DFT results

Task: estimate the DFT (r2SCAN) result for the (102̄) facet of monoclinic CsAsSe₂ (space group P2₁/c, #14).
Answer: surface energy σ 0.17 J m⁻²